Calculated properties

When a neutral missing tin atom in Au5Sn intermetallic [R32] (24-atom host supercell) is calculated with DFT (PBEsol), the mean density of states in a window of roughly ±0.4 eV centred on E_F is 0.309 states/eV per atom.